We ran LAK on r2SCAN geometries on R-3c α-Ga2O3 with 1.56% Ti_Ga (Ti concentration 6.5×10²⁰ cm⁻³) (neutral-dopant supercell, cell held at the pristine r2SCAN lattice, point symmetry 1 at the site, spin-orbit coupling omitted) (remark: not checked against measurements; another form is close in energy, and other methods may prefer it) and found that its centroid of the second-lowest majority-spin Ti d band in the conduction band, measured from the valence band maximum is 6.78 eV, its bottom of the second-lowest majority-spin titanium d level in the conduction band above the valence band edge is 6.74 eV, its top of the second-lowest spin-majority Ti d sub-band lying in the conduction band relative to the valence band maximum is 6.81 eV, its occupation of the second-lowest Ti-d state within the conduction band (majority-spin channel) is 0.0 % and its fraction on the titanium atom of the second-lowest majority-spin Ti d level in the conduction band is 47 %.